First-principles data

| compound | system | method | remark | In 3d core-level shift (CLS) from the mean In binding energy in the pristine film [eV] |
|---|---|---|---|---|
| low-density a-InGaZnO4 model with ρ = 5.24 g·cm⁻³ | In atom (neighbours O at 2.06, 2.13, 2.28, 2.32 and 2.48 Å; H at 1.80 Å; nearest metal Ga at 3.01 Å; 1.8 Å from the defect) at interstitial H (charge -1; as H on metal; nearest metals In at 1.8 Å, Zn at 2.7 Å, Zn at 2.7 Å, Ga at 2.9 Å and Ga at 3.3 Å) | HSE06 ΔSCF on r2SCAN geometries | not checked against measurements; a learned potential made the glass; usually not the lowest form at this charge; without the cell's charged background, about 0.2 eV higher per unit of positive charge | -0.46 |